First-principles data

Formula	Case	Functional	Remark	Reaction energy ΔE for taking up the ligand [eV]
bare amorphous Al2O3	reaction AlCl3(NH3)* + NH3(g) → AlCl3(NH3)2* at a top Al atom (originally bonded to 3 O), 1.11 nm² cell	RPBE//r2SCAN+rVV10	not checked against measurements; a state may be metastable; one patch of a glass that a learned potential made	-0.44
amorphous-phase AlF3	reaction AlBr* + F* + HBr(g) → AlBr2* + HF(g) at a top Al atom (originally bonded to 5 F), 1.39 nm² cell	HSE06-D3(BJ)//r2SCAN+rVV10	not checked against measurements; one site of one small amorphous model	0.31